When Rb3Ba2USe6 [C2/m] is calculated with r2SCAN+rVV10 shifted to the HSE06 gap, the refractive index at 589 nm normal to the ab plane is 2.30, the refractive index n_b at 589 nm is 2.41 and the index of refraction along a at a wavelength of 589 nm is 2.41.
We ran r2SCAN+U shifted to the HSE06 gap on K2CoO2 [P2_1/c] and found that its refractive index n for 589 nm light polarised at 16° to the c axis is 1.73, its refractive index n_b at 589 nm is 1.77 and its index of refraction at 589 nm along a principal axis tilted 43° from a is 1.85.
We ran r2SCAN shifted to the HSE06 gap on NaYP4O12 [P21/c] and found that its refractive index n_b at 589 nm is 1.60, its index of refraction along a at a wavelength of 589 nm is 1.60 and its refractive index at 589 nm normal to the ab plane is 1.63.
When Cs2SnSb2 [Ibam] is calculated with r2SCAN+rVV10 shifted to the HSE06 gap, the index of refraction along a at a wavelength of 589 nm is 2.80, the refractive index n_b at 589 nm is 2.93 and the refractive index along the c axis at 589 nm is 3.35.
When C13H14N2O3S [P-1] is calculated with r2SCAN+rVV10 shifted to the HSE06 gap, the index of refraction at 589 nm along a principal axis tilted 44° from b is 1.76, the refractive index n for 589 nm light polarised at 44° to the c axis is 1.82 and the index of refraction at 589 nm along a principal axis tilted 17° from a is 2.11.
We ran r2SCAN shifted to the HSE06 gap on scheelite-type scandium vanadate [I4_1/a] and found that its n_o(589 nm) is 2.47 and its refractive index along the c axis at 589 nm is 2.27.
We ran r2SCAN+rVV10 shifted to the HSE06 gap on NaTlSnBr6 [P-31c] and found that its n_o(589 nm) is 2.14 and its refractive index along the c axis at 589 nm is 2.15.
We ran r2SCAN shifted to the HSE06 gap on Li2AgNbS4 [Pmn2_1] and found that its index of refraction along a at a wavelength of 589 nm is 2.77, its refractive index n_b at 589 nm is 2.49 and its refractive index along the c axis at 589 nm is 2.71.
When Y3Ag4AlS8 [C2/m] is calculated with r2SCAN+rVV10 shifted to the HSE06 gap, the refractive index n_b at 589 nm is 2.80, the refractive index n for 589 nm light polarised at 28° to the c axis is 2.82 and the index of refraction at 589 nm along a principal axis tilted 11° from a is 2.92.
When zinc thioaluminate (ZnAl2S4) [P-42m] is calculated with r2SCAN shifted to the HSE06 gap, the n_o(589 nm) is 2.26 and the refractive index along the c axis at 589 nm is 2.28.
We ran r2SCAN+rVV10 shifted to the HSE06 gap on HgZnTe2 [Pmc2_1] and found that its index of refraction along a at a wavelength of 589 nm is 3.32, its refractive index n_b at 589 nm is 3.35 and its refractive index along the c axis at 589 nm is 3.36.
When CaAg2SiSe4 [I222] is calculated with r2SCAN+rVV10 shifted to the HSE06 gap, the index of refraction along a at a wavelength of 589 nm is 3.04, the refractive index n_b at 589 nm is 2.69 and the refractive index along the c axis at 589 nm is 2.98.
When C32H24N2O2 [C2] is calculated with r2SCAN+rVV10 shifted to the HSE06 gap, the refractive index n_b at 589 nm is 1.89, the index of refraction at 589 nm along a principal axis tilted 5° from a is 1.90 and the principal refractive index at 589 nm (axis nearly normal to the ab plane) is 2.11.
We ran r2SCAN+rVV10 shifted to the HSE06 gap on chalcostibite copper antimony disulfide and found that its index of refraction along a at a wavelength of 589 nm is 4.04, its refractive index n_b at 589 nm is 3.95 and its refractive index along the c axis at 589 nm is 4.16.
We ran r2SCAN+rVV10 shifted to the HSE06 gap on C26H24Cl2CoN4O8 [P-1] and found that its refractive index n for 589 nm light polarised at 30° to the c axis is 1.64, its index of refraction at 589 nm along a principal axis tilted 38° from b is 1.69 and its index of refraction at 589 nm along a principal axis tilted 30° from a is 1.89.
When K3TaF8 [P63mc] is calculated with r2SCAN shifted to the HSE06 gap, the n_o(589 nm) is 1.48 and the refractive index along the c axis at 589 nm is 1.49.